gas-phase reaction CoCp(CO)(OH2) → CoCp(CO) + H2O | PBE0-D3(BJ) (remark: this method missed its lab check; a ground state's spin is unsure) | reaction enthalpy for bond cleavage at 298 K 25.5 kJ/mol | molar reaction entropy Δ_rS_m at 298 K and 1 bar 115 J/(mol K)
gas-phase reaction NiCl2(SMe2) → NiCl2 + Me2S | ωB97M(2)//PBE0-D3(BJ) (remark: this method missed its lab check) | reaction enthalpy for bond cleavage at 298 K 111.8 kJ/mol
gas-phase reaction HfEtCl3 → HfCl3 + Et | ωB97M-V//PBE0-D3(BJ) (remark: not checked against measurements) | reaction enthalpy for bond cleavage at 298 K 303.2 kJ/mol | Gibbs free energy change of the reaction at 298 K and 1 bar 252 kJ/mol | Gibbs free energy change of the reaction at 500 K and 1 bar 216 kJ/mol | Gibbs free energy change of the reaction at 700 K and 1 bar 180 kJ/mol
gas-phase reaction Ga(dmamp)3 → Ga(dmamp)2 + dmamp, dmamp: 1-dimethylamino-2-methyl-2-propoxo | PBE0-D3(BJ) (remark: not checked against measurements) | reaction enthalpy for bond cleavage at 298 K 366.0 kJ/mol | molar reaction entropy Δ_rS_m at 298 K and 1 bar 243 J/(mol K)
gas-phase reaction Zr(MeCp)I3 → Zr(MeCp)I2 + I | ωB97M(2)//PBE0-D3(BJ) (remark: not checked against measurements) | reaction enthalpy for bond cleavage at 298 K 319.1 kJ/mol
gas-phase reaction InH(NMe2)2 → InH(NMe2) + NMe2 | ωB97M-V//PBE0-D3(BJ) (remark: not checked against measurements) | reaction enthalpy for bond cleavage at 298 K 245.9 kJ/mol | Gibbs free energy change of the reaction at 298 K and 1 bar 191 kJ/mol | Gibbs free energy change of the reaction at 500 K and 1 bar 151 kJ/mol | Gibbs free energy change of the reaction at 700 K and 1 bar 113 kJ/mol
the gas-phase reaction ReCp(CO)2(NMe3) → ReCp(CO)(NMe3) + CO | r2SCAN-D4//PBE0-D3(BJ) (remark: not checked against measurements) | reaction enthalpy for bond cleavage at 298 K 299.7 kJ/mol
the gas-phase reaction Ru(nacnac)3 → Ru(nacnac)2 + nacnac, nacnac: N,N'-dimethyl-2,4-pentanediiminato | ωB97M(2)//PBE0-D3(BJ) (remark: not checked against measurements; a ground state's spin is unsure) | reaction enthalpy for bond cleavage at 298 K 335.0 kJ/mol
gas-phase reaction GeMe3(OEt) → GeMe2(OEt) + Me | r2SCAN-D4//PBE0-D3(BJ) | reaction enthalpy for bond cleavage at 298 K 307.0 kJ/mol
gas-phase reaction Ti(C5Me5)I3 → Ti(C5Me5)I2 + I | r2SCAN-D4//PBE0-D3(BJ) (remark: the functionals disagree widely) | reaction enthalpy for bond cleavage at 298 K 239.0 kJ/mol
the gas-phase reaction Si(SiMe3)Cl3 → SiCl3 + SiMe3 | ωB97M-V//PBE0-D3(BJ) | reaction enthalpy for bond cleavage at 298 K 354.7 kJ/mol | Gibbs free energy change of the reaction at 298 K and 1 bar 300 kJ/mol | Gibbs free energy change of the reaction at 500 K and 1 bar 261 kJ/mol | Gibbs free energy change of the reaction at 700 K and 1 bar 222 kJ/mol
gas-phase reaction HfCl3(OiPr) → HfCl3 + OiPr | PBE0-D3(BJ) (remark: not checked against measurements) | reaction enthalpy for bond cleavage at 298 K 504.0 kJ/mol | molar reaction entropy Δ_rS_m at 298 K and 1 bar 163 J/(mol K)
the gas-phase reaction AgCl(PEt3) → AgCl + PEt3 | ωB97M(2)//PBE0-D3(BJ) (remark: not checked against measurements) | reaction enthalpy for bond cleavage at 298 K 195.1 kJ/mol
gas-phase reaction Si(CF3)Cl3 → Si(CF3)Cl2 + Cl | ωB97M-V//PBE0-D3(BJ) | reaction enthalpy for bond cleavage at 298 K 468.2 kJ/mol | Gibbs free energy change of the reaction at 298 K and 1 bar 423 kJ/mol | Gibbs free energy change of the reaction at 500 K and 1 bar 392 kJ/mol | Gibbs free energy change of the reaction at 700 K and 1 bar 361 kJ/mol
gas-phase reaction PMe2(iPr) → PMe2 + iPr | PBE0-D3(BJ) | reaction enthalpy for bond cleavage at 298 K 273.0 kJ/mol | molar reaction entropy Δ_rS_m at 298 K and 1 bar 200 J/(mol K)
gas-phase reaction Al(OSiMe3)3 → Al(OSiMe3)2 + OSiMe3 | PBE0-D3(BJ) (remark: not checked against measurements) | reaction enthalpy for bond cleavage at 298 K 536.6 kJ/mol | molar reaction entropy Δ_rS_m at 298 K and 1 bar 202 J/(mol K)